Simulation summary

## ScMo6S8 (space group R-3, #148)
r2SCAN+rVV10 results
magnetic moment: 0.00 μ_B/atom

## LuIr2Ge2 (space group I4/mmm, #139)
r2SCAN, from the optical spectrum results
ωp,intra: 4.41 eV